Calculated properties

formula & symmetry & system & method & remark & ΔE$_f$ [eV] \\
\hline
La$_3$Pt$_4$Ge$_4$ & Immm & La$_{\mathrm{i}}$ (q = 0), 33-site supercell, all Δμ = 0 relative to the elemental phases & DFT-PBEsol & - & 2.70 \\
NbW$_2$Mo$_8$ & C2/m & Va$_{\mathrm{W}}$ (q = 0), 33-site supercell, all Δμ = 0 relative to the elemental phases & DFT-PBEsol & - & 3.50 \\
TiTa$_2$W$_5$ & I4/mmm & Va$_{\mathrm{W}}$ (q = 0) (next to 8 W), 32-site supercell, all Δμ = 0 relative to the elemental phases & PET-OMAD-S (machine-learned potential) & - & 4.76 \\
Zr$_3$CN & R3m & Va$_{\mathrm{Zr}}$ (q = 0) (next to 3 C and 3 N), 35-site supercell, all Δμ = 0 relative to the elemental phases & DFT (r2SCAN) & - & 5.55 \\
Sc2Zr2Ag & I4/mmm & neutral Sc-on-Zr antisite, 25-atom cell, from the pure elements & r2SCAN+D3(BJ)-ATM & - & 0.07 \\
Hf$_2$Ta$_2$C$_3$ & P$\bar{1}$ & Hf$_{\mathrm{i}}$ (q = 0), 35-site supercell, all Δμ = 0 relative to the elemental phases & r2SCAN+SOC & doubtful: it includes the strain energy of another functional's geometry & 8.09 \\
Sc$_6$WSb$_2$ & P31m & Va$_{\mathrm{Sb}}$ (q = 0), 27-site supercell, all Δμ = 0 relative to the elemental phases & hybrid DFT (HSE06) & doubtful: it includes the strain energy of another functional's geometry & 4.04 \\
La$_3$Ga$_3$Al & P$\bar{1}$ & Va$_{\mathrm{Al}}$ (q = 0), 28-site supercell, all Δμ = 0 relative to the elemental phases & DFT (r2SCAN) & - & 1.53 \\
Ba4ScBi3O12 & Im-3m & neutral O vacancy (next to 2 Bi), 40-atom cell, from the pure elements & DFT-PBEsol & - & 1.68 \\
Ti3InN & Cmmm & neutral N interstitial, 30-atom cell, from the pure elements & r2SCAN+SOC & doubtful: it includes the strain energy of another functional's geometry & -1.42 \\
PtSeTe & P$\bar{3}$m1 & Te$_{\mathrm{i}}$ (q = 0), 24-site supercell, all Δμ = 0 relative to the elemental phases & PET-OMAD-S (machine-learned potential) & doubtful: it includes the strain energy of another functional's geometry & 2.30 \\
Sr$_3$RhN$_3$ & P6$_3$/m & Sr$_{\mathrm{i}}$ (q = 0), 28-site supercell, all Δμ = 0 relative to the elemental phases & TM & doubtful: it includes the strain energy of another functional's geometry & 1.43 \\
ZrCrB & P4/nmm & Va$_{\mathrm{Cr}}$ (q = 0), 24-site supercell, all Δμ = 0 relative to the elemental phases & DFT (r2SCAN) & - & 2.77 \\
tetragonal rubidium hexaiodotellurate & - & Va$_{\mathrm{I}}$ (q = 0) (5-fold site), 36-site supercell, all Δμ = 0 relative to the elemental phases & DFT-PBEsol & - & 1.40 \\
Al$_3$BN$_2$P$_2$ & P3m1 & B$_{\mathrm{Al}}$ (q = 0) (site 2 of 3), 32-site supercell, all Δμ = 0 relative to the elemental phases & DFT-PBEsol & - & 3.10 \\
YZrPSe & R3m & Se$_{\mathrm{i}}$ (q = 0), 28-site supercell, all Δμ = 0 relative to the elemental phases & DFT (r2SCAN) & - & 2.45 \\